DFT results

Compound, Symmetry, Functional, E_form [eV/atom]
Zr6PTe2, P-62m, DFT-r2SCAN, -0.84
Bi2CoFeO6, P4mm, r2SCAN+U, -1.39
Ba6In2O, P21/c, DFT-r2SCAN, -0.91
Sc4Co2RuSn, R-3m, DFT-r2SCAN, -0.49